Simulation summary

At the r2SCAN level, CoSi2(111) (Si-terminated)/β-Si3N4(0001) CSL interface with Mo in place of Co (substituting on the most open Co site, one solute atom per 0.49 nm², matched at 4:1 surface cells, rotated by 0°, Si3N4 strained by -1.2% and -1.2%) (remark: not checked against measurements; an idealized interface, with no sites tried inside the Si3N4; depends on the coverage, as the cell is narrow) shows a segregation energy from its most stable form, off the lattice sites beside an empty Co site, in bulk CoSi2 (negative if bound) of -1.30 eV.

At the r2SCAN level, Ti substituting for Co at the Σ9 (221)[1-10] symmetric tilt grain boundary in fluorite CoSi2 (one solute atom per 1.27 nm²) (remark: not checked against measurements; the solute relaxes over 1 Å off that site) shows a segregation energy from its most stable form, off the lattice sites beside an empty Co site, in bulk CoSi2 (negative if bound) (most stable site) of -2.04 eV.